Within LDA, the (110) facet of stishovite (SiO2) (No. 136) (8.9 Å thick film) (remark: doubtful: it includes the strain energy of another functional's geometry) is found to have a specific surface energy of 1.94 J/m^2. In experiments on SiO2 (amorphous), the mean surface energy is 0.259 J/m² (296 K, surface enthalpy, dried precipitated silica gel, heat of solution calorimetry). Within GGA-PBEsol, a (110) surface slab of YScN2 (around 10 Å thick, {100} surface in the parent cubic setting) (remark: doubtful: the gap is so narrow that the bands may be crossed or inverted) is found to have a calculated Eg^dir of 0.067 eV.